DFT results

According to HSE06 on r²SCAN geometries, an In atom (bonded to 5 O at 2.04 to 2.25 Å) in amorphous phase of In-Ga-Zn-O with 1:1:2 cation stoichiometry (defect-free, quenched sample 1) (remark: such values missed their lab check, which had only other elements; a learned potential made the glass; the sign means little, as η is near 1) has a quadrupole coupling constant C_Q of ¹¹⁵In of -187 MHz. At the HSE06 on r²SCAN geometries level, an In atom (bonded to 5 O; 2.61 Å from the defect) at an O vacancy holding one H (charge +1; as H on metal; the missing O was bonded to 4 In; nearest metals In at 2.1 Å, In at 2.2 Å, In at 2.6 Å, In at 3.0 Å and In at 3.5 Å) in amorphous In-Zn mixed oxide with a molar In-to-Zn ratio of 2:1 (remark: such values missed their lab check, which had only other elements; a learned potential made the glass) shows a quadrupole coupling constant C_Q of ¹¹⁵In of 262 MHz. According to LAK on r²SCAN geometries, an In atom (bonded to 5 O and 1 H; to 6 O without the defect; 2.02 Å from the defect) at an O vacancy holding one H (charge +1; as H on metal; the missing O was bonded to 2 In and 1 Ga; nearest metals Ga at 1.9 Å, In at 2.0 Å, In at 2.4 Å, Ga at 3.3 Å and Zn at 3.4 Å) in amorphous InGaZnO4 (cooled at 3 K/ps) (remark: such values missed their lab check, which had only other elements; a learned potential made the glass) has a quadrupole coupling constant C_Q of ¹¹⁵In of -153 MHz. At the r2SCAN meta-GGA level, an In atom (bonded to 5 O; 2.84 Å from the defect) at an O vacancy holding one H (charge -1; as H on metal; the missing O was bonded to 2 In and 2 Zn; nearest metals In at 1.3 Å, In at 1.7 Å, In at 2.8 Å, Zn at 3.8 Å and Ga at 3.8 Å) in amorphous phase of In-Ga-Zn-O with 3:1:2 cation stoichiometry (remark: such values missed their lab check, which had only other elements; a learned potential made the glass; metals trap two of the electrons, and in HSE06 such forms are almost never as stable as charge +1) shows a quadrupole coupling constant C_Q of ¹¹⁵In of 436 MHz and an electric field gradient asymmetry parameter of 0.32. At the r²SCAN with semicore states level, an In atom (bonded to 6 O at 2.11 to 2.35 Å) in amorphous phase of In-Ga-Zn-O with 3:1:1 cation stoichiometry (defect-free, quenched sample 3) (remark: such values missed their lab check, which had only other elements; a learned potential made the glass) shows a quadrupole coupling constant C_Q of ¹¹⁵In of 182 MHz. At the r2SCAN meta-GGA level, an In atom (with a share of the trapped electrons; neighbours O at 2.13, 2.17 and 2.25 Å; nearest metal In at 2.95 Å; 1.88 Å from the defect) at an O vacancy holding one H (charge -1; as H on metal; the missing O was bonded to 3 In and 1 Zn; nearest metals In at 1.9 Å, In at 2.2 Å, In at 2.2 Å, In at 2.4 Å and Zn at 2.9 Å) in amorphous phase of In-Ga-Zn-O with 4:2:3 cation stoichiometry (remark: such values missed their lab check, which had only other elements; a learned potential made the glass; it may ionize in a larger cell; metals trap two of the electrons, and in HSE06 such forms are almost never as stable as charge +1) shows a quadrupole coupling constant C_Q of ¹¹⁵In of -220 MHz and an electric field gradient asymmetry parameter of 0.63. According to LAK on r²SCAN geometries, an In atom (bonded to 5 O and 1 H; to 6 O without the defect; 1.96 Å from the defect) at an O vacancy holding two H (charge +2; as one H on metal and a hydroxyl; the missing O was bonded to 3 In and 1 Ga; nearest metals In at 2.1 Å, Ga at 2.1 Å, In at 2.4 Å, In at 2.6 Å and In at 3.3 Å) in amorphous In-Ga mixed oxide with a molar In-to-Ga ratio of 2:1 (remark: such values missed their lab check, which had only other elements; a learned potential made the glass; the sign means little, as η is near 1) has a quadrupole coupling constant C_Q of ¹¹⁵In of 135 MHz. At the HSE06 on r²SCAN geometries level, an In atom (bonded to 5 O; 3.69 Å from the defect) at an O vacancy holding two H (charge 0; as two H on metals; the missing O was bonded to 1 In and 3 Zn; nearest metals Zn at 2.1 Å, Zn at 2.1 Å, Zn at 2.3 Å, In at 2.3 Å and Zn at 3.2 Å) in amorphous In-Zn oxide (In:Zn = 1:3) (remark: such values missed their lab check, which had only other elements; a learned potential made the glass) shows a quadrupole coupling constant C_Q of ¹¹⁵In of 230 MHz. According to r²SCAN with semicore states, an In atom (bonded to 6 O at 2.07 to 2.37 Å) in amorphous In-Zn oxide (In:Zn = 5:1) (defect-free, quenched sample 2) (remark: such values missed their lab check, which had only other elements; a learned potential made the glass) has a quadrupole coupling constant C_Q of ¹¹⁵In of -171 MHz. At the LAK on r²SCAN geometries level, an In atom (bonded to 5 O; 3.51 Å from the defect) at an O vacancy (charge 0; the missing O was bonded to 1 In and 3 Zn; nearest metals Zn at 1.5 Å, Zn at 1.7 Å, Zn at 1.7 Å, Zn at 2.7 Å and In at 3.0 Å) in amorphous In-Zn mixed oxide with a molar In-to-Zn ratio of 1:1 (remark: such values missed their lab check, which had only other elements; a learned potential made the glass; it may ionize in a larger cell; includes a lasting rearrangement of the glass) shows a quadrupole coupling constant C_Q of ¹¹⁵In of 180 MHz. At the LAK on r²SCAN geometries level, an In atom (bonded to 5 O; 4.00 Å from the defect) at an O vacancy holding one H (charge -1; as H on metal; the missing O was bonded to 3 In; nearest metals In at 1.9 Å, In at 2.2 Å, In at 2.4 Å, In at 2.5 Å and Ga at 3.6 Å) in amorphous phase of In-Ga-Zn-O with 5:1:6 cation stoichiometry (remark: such values missed their lab check, which had only other elements; a learned potential made the glass; it may ionize in a larger cell; metals trap two of the electrons, and in HSE06 such forms are almost never as stable as charge +1; includes a lasting rearrangement of the glass) shows a quadrupole coupling constant C_Q of ¹¹⁵In of -173 MHz. According to r2SCAN meta-GGA, an In atom (bonded to 5 O; 2.56 Å from the defect) at interstitial H (charge +1; as a hydroxyl; nearest metals Zn at 2.4 Å, Zn at 2.5 Å, In at 2.6 Å, Ga at 2.6 Å and In at 2.7 Å) in amorphous phase of In-Ga-Zn-O with 1:3:2 cation stoichiometry (remark: such values missed their lab check, which had only other elements; a learned potential made the glass) has a quadrupole coupling constant C_Q of ¹¹⁵In of 226 MHz and an electric field gradient asymmetry parameter of 0.63. According to r²SCAN with semicore states, an In atom (bonded to 5 O at 2.04 to 2.47 Å) in amorphous phase of In-Ga-Zn-O with 4:1:1 cation stoichiometry (defect-free, quenched sample 2) (remark: such values missed their lab check, which had only other elements; a learned potential made the glass) has a quadrupole coupling constant C_Q of ¹¹⁵In of 272 MHz. At the r²SCAN with semicore states level, an In atom (bonded to 6 O at 2.10 to 2.44 Å) in amorphous phase of In-Ga-Zn-O with 2:1:1 cation stoichiometry (defect-free, quenched sample 4) (remark: such values missed their lab check, which had only other elements; a learned potential made the glass) shows a quadrupole coupling constant C_Q of ¹¹⁵In of -188 MHz. According to LAK on r²SCAN geometries, an In atom (bonded to 5 O and 1 H; to 6 O without the defect; 2.22 Å from the defect) at an O vacancy holding one H (charge -1; as H on metal; the missing O was bonded to 1 In, 1 Ga and 1 Zn; nearest metals Ga at 1.9 Å, Zn at 1.9 Å, In at 2.2 Å, In at 3.5 Å and Ga at 3.5 Å) in amorphous phase of In-Ga-Zn-O with 2:1:2 cation stoichiometry (remark: such values missed their lab check, which had only other elements; a learned potential made the glass; it may ionize in a larger cell; metals trap two of the electrons, and in HSE06 such forms are almost never as stable as charge +1) has a quadrupole coupling constant C_Q of ¹¹⁵In of -254 MHz. At the r2SCAN meta-GGA level, an In atom (bonded to 6 O at 2.14 to 2.30 Å) in am-In2O3 (defect-free, quenched sample 2) (remark: such values missed their lab check, which had only other elements; a learned potential made the glass) shows a quadrupole coupling constant C_Q of ¹¹⁵In of -143 MHz and an electric field gradient asymmetry parameter of 0.78.